Simulation summary

crystal & symmetry & functional & alloy formation enthalpy from the I$\bar{4}$ parent compounds Mg$_2$SnSiN$_4$ and Zn$_2$SnSiN$_4$ [meV per atom] \\
\hline
Mg3ZnSn2Si2N8 & C2 & PBE & -2.703 \\